Cd5Hg2Te7 [Cm, No. 8], As atom occupying a Te lattice site (As_{Te}) (site 3 of 7), 1 in 21 by HSE06 → ΔE_sub 1.7 eV
Ta2Nb2CrC5 [R-3m, No. 166], Ti atom occupying a Ta lattice site (Ti_{Ta}), 1 in 8 by PBEsol → density of states within about 0.4 eV of the Fermi energy 0.424 states/eV per atom, spin polarization near the Fermi level 22.32 %, total spin moment per cell 6.357 Bohr magnetons, maximum spin magnetic moment on a single atom 1.531 Bohr magnetons
TiCu2Ga [Fm-3m, No. 225] by HSE03 → density of states within about 0.2 eV of the Fermi energy 0.340 states/eV per atom, average Fermi velocity 6.195 10⁵ m/s
Ag2HgSnS3Te [Cm, No. 8] by LDA (remark: doubtful: it includes the strain energy of another functional's geometry) → ΔH_f -0.2 eV atom⁻¹
Ti3TaGa2N2 [P3m1, No. 156], Sn atom occupying a Ga lattice site (Sn_{Ga}) (next to 6 Ga and 6 Ti), 1 in 8 by r2SCAN → lattice constant a 3.007 angstrom, lattice constant c 13.53 angstrom, average distance from the impurity site to the 12 nearest atoms 2.916 angstrom, ΔV_atom/V_atom 1.172 %
MoTlO4 [Cmmm, No. 65] by LAK → maximum spin magnetic moment on a single atom 0.909 Bohr magnetons
V4C3Si [P6_3/mmc, No. 194] by SevenNet-l3i5 (machine-learned potential) → bulk modulus 246 GPa
In2Ga5P2As5 [Imm2], neutral As vacancy (site 5 of 5), 28-atom cell, from the pure elements by r2SCAN → energy of formation 3.2 eV
Hf3AlN [Cmcm, No. 63], Bi atom occupying a Hf lattice site (Bi_{Hf}) (15-fold site), 1 in 18 by PET-OMat-S (machine-learned potential) → ΔE_sub 3.0 eV
Sr6MgAg, (100) film, about 9 Å thick ({110} on the underlying tetragonal axes) by r2SCAN → E_vac − E_F 2.7 eV
MgHf5N6 [C2/m], (010) surface, 9.5 Å film by BEEF-vdW → density of states within about 0.2 eV of the Fermi energy 0.406 states/eV per atom
Sc2Co3Ga [P6_3/mmc, No. 194] by SOGGA → computed VBM–CBM gap 0.0 eV
Sc2InS [R-3m, No. 166] by r2SCAN+D3(BJ) → computed VBM–CBM gap 0.0 eV
TiSnS3Se [Imm2, No. 44] by HISS → density of states within about 0.4 eV of the Fermi energy 0.014 states/eV per atom
PdAgZn2 [Fm-3m, No. 225] by TM → density of states within about 0.2 eV of the Fermi energy 0.309 states/eV per atom, average Fermi velocity 11.43 10⁵ m/s
ZrAgCu [P-6m2, No. 187], neutral Zr vacancy defect (v_{Zr}), 36-atom cell by r2SCAN → density of states within about 0.4 eV of the Fermi energy 0.657 states/eV per atom